Calculated properties

gaseous tBu-amd, name: the neutral radical of the N,N'-di-tert-butylacetamidinato ligand by G0W0@ωB97X-D3(BJ)//ωB97X-D3(BJ) (remark: not checked against measurements) -> binding energy of occupied level 31 (counted from the highest, with levels of like energy grouped) 27.2 eV, binding energy of occupied level 32 (counted from the highest, with levels of like energy grouped) 28.9 eV
reactant complex of the gas-phase protolysis Cu(iPr-amd) + (CH3)3CNH2 → Cu((CH3)3CNH) + HiPr-amd, singlet; HiPr-amd: N,N'-diisopropylacetamidine, iPr-amd: N,N'-diisopropylacetamidinate by PBE0-D3(BJ)//ωB97X-D3(BJ) (remark: not checked against measurements) -> enthalpy at 298 K relative to the separated reactants -145.4 kJ/mol
amorphous InGaZnO_x (In/Ga/Zn molar ratio 3/2/1), O atom (bonded to 1 In and 2 Ga at 1.85 to 2.20 Å), sample 6, generated by quenching, no defect introduced by LAK on r2SCAN geometries (remark: such values missed their lab check; a learned potential made the glass) -> quadrupole coupling C_Q of ¹⁷O 5.11 MHz
diffusion of the pair of substitutional Ag and a vacancy on Ni sites along the Σ5 (310)[001] symmetric tilt grain boundary in CsCl-type NiAl by GGA-PBEsol (remark: not checked against measurements; a lower path may exist) -> migration barrier (along [001]) 2.09 eV
2×1-reconstructed clean Si(001), reaction SiH2Br2(g) → SiH2Br* + Br* (dissociative adsorption; the two halves go to the two atoms of one dimer) at whichever two nearby dimer atoms give the lowest path (bare Si and bare Si), slab model with a 2.36 nm² lateral cell by transition-state theory on r2SCAN+rVV10 (remark: this method missed its lab check on barriers) -> log10 of the rate constant of crossing the barrier in s⁻¹ (from the adsorbed state, 400 °C) 11.4
reactant complex of the gas-phase protolysis Hf(N(CH3)2)3Cp + HCOOH → Hf(N(CH3)2)2(HCOO)Cp + HN(CH3)2, in the singlet electronic state by ωB97X-D3(BJ) -> entropy at 298 K and 1 bar relative to the separated reactants -180.6 J/(mol K), total Hirshfeld charge on the first reactant's atoms 0.16 e
amorphous InGaZnO_x (In/Ga/Zn molar ratio 1/2/1), Zn atom (bonded to 4 O; 3.85 Å from the defect) at an O vacancy holding one H (charge -1; as H on metal; the missing O was bonded to 1 In, 1 Ga and 1 Zn; nearest metals Ga at 1.8 Å, Zn at 2.1 Å, In at 2.6 Å, Zn at 3.0 Å and Ga at 3.2 Å) by r²SCAN (remark: not checked against measurements; a learned potential made the glass; it may ionize in a larger cell; metals trap two of the electrons, and in HSE06 such forms are almost never as stable as charge +1; without the cell's charged background, about 0.2 eV higher per unit of positive charge; with the core hole its sign may differ) -> initial-state Zn 1s binding-energy shift (relative to its element's mean in the defect-free film) -0.08 eV, initial-state Zn 1s binding-energy shift (relative to the same atom without the defect) -0.14 eV
Si0.5Ge0.5(100), with OH on each dimer's Si and H on its Ge, on alternate sides of the row, etch step (*Ge)2(*GeH)Si(OH) + HF(g) + HF(g) → (*Ge)2SiF(OH) + *GeH2 + HF(g) (HF breaking the Si-Ge dimer bond, with a second HF as the proton's relay), at the Si that starts bonded to O at 1.66, Ge at 2.39, Ge at 2.39 and Ge at 2.46 Å, whose 2.46 Å bond breaks, 1.22 nm² cell by r2SCAN+rVV10 (remark: its k-points omit Γ, so the gap may be too wide; one random arrangement of the alloy) -> highest occupied level of the slab (before the step, relative to vacuum) -4.72 eV, lowest unoccupied level of the slab (before the step, relative to vacuum) -3.23 eV, highest occupied level of the slab (after the step, with any gaseous product gone, relative to vacuum) -4.75 eV, lowest unoccupied level of the slab (after the step, with any gaseous product gone, relative to vacuum) -3.22 eV
amorphous InGaZnO_x (In/Ga/Zn molar ratio 4/1/1), Ga atom (with a share of the trapped electrons; neighbours O at 1.86, 1.91 and 1.96 Å; nearest metal In at 2.78 Å; 4.8 Å from the defect) at an O vacancy holding one H (charge -1; as H on metal; the missing O was bonded to 3 In; nearest metals In at 2.0 Å, In at 2.1 Å, In at 2.3 Å, In at 3.1 Å and In at 3.3 Å) by HSE06 ΔSCF on r2SCAN geometries (remark: not checked against measurements; a learned potential made the glass; metals trap two of the electrons, and in HSE06 such forms are almost never as stable as charge +1; includes a lasting rearrangement of the glass; without the cell's charged background, about 0.2 eV higher per unit of positive charge) -> core-level Ga 2p binding-energy shift (relative to its element's mean in the defect-free film) -0.23 eV
HfZrO₄ (hafnium zirconate) (Pc, No. 7), interstitial oxygen, total magnetic moment 1 μB for q = -1 and 0 μB for q = -2 by r2SCAN + one-dimensional multiphonon theory with HSE06 coupling (remark: one charge is never the lowest (negative U); such values missed their lab check badly, and real capture can be far faster) -> direct multiphonon capture cross-section at 300 K (electron capture at charge -1) 1.2e-22 cm²
amorphous InGaZnO_x (In/Ga/Zn molar ratio 2/3/1), O atom (bonded to 1 In and 2 Ga; 3.34 Å from the defect) at interstitial H (charge +1; as a hydroxyl; nearest metals Ga at 2.4 Å, Ga at 2.7 Å, Ga at 2.7 Å, Ga at 3.4 Å and In at 3.5 Å) by r²SCAN (remark: not checked against measurements; a learned potential made the glass; without the cell's charged background, about 0.2 eV higher per unit of positive charge; with the core hole its sign may differ) -> initial-state O 1s binding-energy shift (relative to its element's mean in the defect-free film) 0.39 eV, initial-state O 1s binding-energy shift (relative to the same atom without the defect) 0.14 eV
the reaction Ru(C2H5)Cp(CO)2* → RuCp(CO)2* + C2H5* on Ru(0001) precovered with 5.0 C2H5 per nm², 1.59 nm² cell by RPBE//rev-vdW-DF2 (remark: the layer rearranges into a higher form than its reference, and a lower one may exist; the search may have missed a lower arrangement of the layer; the reactant is unbound in this method, so this means little) -> activation barrier from the adsorbed reactant 0.59 eV
the aqueous cleavage of the Si-N bond of Si(NHSiH3)2(NH2)-NH2 (a cluster model of silicon nitride) by H2PO4⁻, 3 further explicit waters, etchant at 1 mol/L, an alternative to the lowest path found, associative path by r2SCAN-D4/SMD//B3LYP-D4 (remark: this method missed its lab check; ωB97M-V's Si-N barriers are far below those from measured etch rates) -> Gibbs energy barrier at 25 °C (largest rise from the reactants or any minimum reached first) 29.3 kJ/mol
W(110) surface carrying 4.7 adsorbed nitrogen atoms per nm², with no termination before adsorption, removal of one surface atom as W(g), periodic surface cell, 0.85 nm² in area by rev-vdW-DF2//r2SCAN+rVV10 (remark: not checked against measurements; an upper bound) -> removal energy (at the easiest site found, with any ligands taken from the surface) 9.78 eV
reaction Ni(CH2CHCH2)2* → Ni(CH2CHCH2)* + CH2CHCH2* on Ni-terminated δ-Ni2Si(100) (axes b < a < c) precovered with 5.7 Cl per nm², slab area 1.05 × 10⁻¹⁴ cm² per cell by RPBE//rev-vdW-DF2 (remark: the saddle has no imaginary mode on a rigid slab; close to its periodic image, so may depend on the cell's size; it binds differently on the clean surface) -> energy of the transition state less that on the clean surface, both relative to the gas 2.32 eV
cubic Y2O3 (Ia-3), Sc on Y's site, in its lowest form at each charge by DD-r2SCAN (remark: the supercell may bias an open shell's anisotropy; not checked against measurements) -> slope of the formation energy with tensile biaxial strain in the (001) plane (charge +1, Fermi level at the valence band top, minimum over orientations) 31 meV/%, slope of the formation energy with tensile biaxial strain in the (001) plane (charge +1, Fermi level at the valence band top, maximum over orientations) 90 meV/%, slope of the formation energy with tensile strain under uniaxial stress along [110] (charge +1, Fermi level at the valence band top, minimum over orientations) 5 meV/%, slope of the formation energy with tensile strain under uniaxial stress along [110] (charge +1, Fermi level at the valence band top, maximum over orientations) 40 meV/%
single Ni adatom at a close-packed step of Ta(110) by transition-state theory on r2SCAN+rVV10 with PBEsol's prefactor (remark: this method missed its lab check on barriers; the slab's magnetism may be an artefact) -> rate per path of hopping along the step's foot (25 °C) 6400 s⁻¹, rate per path of hopping along the step's foot (100 °C) 350000 s⁻¹, rate per path of hopping along the step's foot (250 °C) 3.4e+07 s⁻¹, rate per path of hopping along the step's foot (400 °C) 4.2e+08 s⁻¹
initially bare 4H-SiC(11-20), after adsorbing 1.9 Cl per nm², 1.07 nm² cell by r2SCAN+rVV10 -> mean Bader charge before the modification (surface Si bonded to 1 Cl of the added atoms) 2.76 e, mean Bader charge after the modification (surface Si bonded to 1 Cl of the added atoms) 2.95 e, mean length of the intact back bonds to C before the modification (surface Si bonded to 1 Cl of the added atoms) 1.796 Å, mean length of the intact back bonds to C after the modification (surface Si bonded to 1 Cl of the added atoms) 1.854 Å
protolytic elimination of HCl from GeCl₄ + CH₃CH₂OH to form GeCl₃OCH₂CH₃ in the gas phase by transition-state theory with Eckart tunneling on CCSD(T)//ωB97X-D3(BJ) (remark: the same calculation in ωB97M-V missed its lab check on rates; its basis overbinds saddles with such heavy atoms, so the barrier is probably too low) -> log10 of the rate constant in cm³ molecule⁻¹ s⁻¹ (100 °C, high-pressure limit) -24.1, log10 of the rate constant in cm³ molecule⁻¹ s⁻¹ (200 °C, high-pressure limit) -22.1, log10 of the rate constant in cm³ molecule⁻¹ s⁻¹ (300 °C, high-pressure limit) -20.8, log10 of the rate constant in cm³ molecule⁻¹ s⁻¹ (400 °C, high-pressure limit) -19.8
monoclinic hafnium dioxide (P2₁/c, No. 14), complex of carbon incorporated on the oxygen sublattice and indium incorporated on the hafnium sublattice, charge 0, spin 1/2, on the O site with 3 Hf at a mean 2.08 Å, about C1 symmetry, nucleus: O with 3 Hf at 2.05 to 2.10 Å, 2.82 Å from the atom with the most spin by HSE -> principal ¹⁷O hyperfine value (smallest in size) -5.17 MHz, principal ¹⁷O hyperfine value (middle in size) -5.23 MHz, principal ¹⁷O hyperfine value (largest in size) -15.8 MHz, core-polarization part of the isotropic ¹⁷O hyperfine coupling 2.67 MHz
polar Pca2₁ phase of Hf₀.₂₅Zr₀.₇₅O₂ with 3.12 cat.% Sr and compensating vacancies on 1.56% of O sites, stress-free, single Zr₂₄Hf₇SrO₆₃ special quasirandom structure, collective polarization reversal through the nonpolar tetragonal intermediate by r2SCAN+rVV10 (remark: not checked against measurements) -> switching barrier 45.2 meV per formula unit, energy of the reversed state relative to the start, with the dopants left in place 28.4 meV per formula unit, spontaneous polarization (half the charge switched along c) 48.3 μC/cm²
rutile tin(IV) oxide (P4₂/mnm, No. 136), zinc incorporated on the tin sublattice, charge -1, spin 1/2, about Cs symmetry, nucleus: Sn with 6 O at 2.01 to 2.08 Å, 4.69 Å from the atom with the most spin by PBEsol on HSE06 geometries -> net spin on the atom (in its Voronoi cell) -0.001 electrons
beryllium in place of an iridium atom in amorphous Ir₄₅Ta₅₅, avg. over sites by r²SCAN (remark: not checked against measurements; a learned potential made the glass; only 2 sites gave a value; sites were chosen for an easy hop of the host's atom) -> binding energy to a neighbouring Ir vacancy (positive if they attract) -0.12 eV, barrier to hop into a neighbouring Ir vacancy 1.30 eV
Rh(C₆H₅N₃)(OH)(H₂O)₄²⁺ (aq), octahedral, singlet, ligand bound by 1 ring N, protonated at ring N; ligand, in any protonation state: benzotriazole by B3LYP-D4/C-PCM with 12 explicit outer waters -> mean bond length from Rh to the ligand's ring N 2.012 Å, mean bond length from Rh to hydroxide 2.010 Å, mean bond length from Rh to water 2.074 Å, number of hydrogen bonds donated to the outer waters 9, number of hydrogen bonds accepted from the outer waters 4